Computed values

crystal  symmetry  system  theory  remark  calculated band gap [eV]  observed
LaYAl2O6  P4/mmm  pressurized to 7.5 GPa  DFT-r2SCAN  -  3.69  -
KNiP3O9  R3  -  DFT-PBE  doubtful  1.58  -
MnPtCo2  P4mm  -  DFT-r2SCAN  -  0.00  -
Rh2O3(II)-type alumina  -  -  HSE06@PBE  -  7.42  Al2O3 (sapphire, R-3c): band gap = 9.0 eV (300 K)